{"formula": "Co2Mo", "sg": "Cmcm, no. 63", "case": "20 GPa", "xc": "r2SCAN", "lowest zone-center optical phonon frequency (negative if imaginary) [1/cm]": 135.8}
{"formula": "D019 Co3W", "sg": "P63/mmc, no. 194", "case": "-1.5% (10-10) biaxial strain", "xc": "CHGNet 0.3.0 (machine-learned potential)", "lowest zone-center optical phonon frequency (negative if imaginary) [1/cm]": 79.22}